DFT results

When unstrained HfO2 (phase not stated) is measured, the band gap is 5.6 eV. ferroelectric orthorhombic HfO2 ((001) biaxial strain, ε = -0.75%) was studied in HSE06 hybrid DFT, where its computed band gap equals 6.02 eV.
orthorhombic Al2Se2ClBr [Pmm2] was studied in GW (G₀W₀@PBE), where its computed band gap equals 2.45 eV.
Within GGA-PBEsol, Sn2GePb2 [Imm2] is found to have a computed band gap of 0.00 eV.
When unstrained KTaO3 (perovskite, Pm-3m) is measured, the band gap is 3.5 eV. Within PBE0, cubic KTaO3 [Pm-3m] ((001) biaxial strain, ε = -1%) is found to have a computed band gap of 4.21 eV.